DFT results

Task: estimate the PBE result for CaCrO$_4$ (calcium chromate) (I4$_1$/amd) (+1.5% (001) biaxial strain, out-of-plane dimension fixed).
Answer: lowest optical phonon at the zone centre (negative if imaginary) 88.43 cm⁻¹, mean electronic relative permittivity 3.473, long-wavelength refractive index (mean over directions) 1.864 and birefringence (extraordinary less ordinary index) 0.123

Q: What does MACE-MPA-0 (machine-learned potential) give for ordered Ga$_{0.5}$In$_{0.5}$P$_{0.25}$Sb$_{0.75}$ (R3m)?
A: The lowest optical phonon at the zone centre (negative if imaginary) is 32.14 cm⁻¹.

Task: estimate the PET-MAD-S 1.6 (machine-learned potential) result for LiAuTe (P6$_3$/mmc).
Answer: lowest optical phonon at the zone centre (negative if imaginary) -88.37 cm⁻¹

Task: estimate the MACE-MPA-0 (machine-learned potential) result for Al$_3$Sn (Pm$\bar{3}$n) (keeping the Zr$_3$Sn lattice).
Answer: lowest optical phonon at the zone centre (negative if imaginary) -27.80 cm⁻¹

Q: What does PET-OMat-S (machine-learned potential) give for GaAl3Sb2As2 (Pm)?
A: The lowest optical phonon at the zone centre (negative if imaginary) is 52.66 cm⁻¹.

Task: estimate the PBE result for hcp Ag (P63/mmc).
Answer: lowest optical phonon at the zone centre (negative if imaginary) 65.84 cm⁻¹

Q: What does PBE give for ordered Hf$_{0.25}$Zr$_{0.75}$S$_2$ (P$\bar{4}$m2)?
A: The lowest optical phonon at the zone centre (negative if imaginary) is -65.40 cm⁻¹.

Q: What does MACE-MPA-0 (machine-learned potential) give for TiNi$_2$Ag (Fm$\bar{3}$m)?
A: The lowest optical phonon at the zone centre (negative if imaginary) is 145.4 cm⁻¹.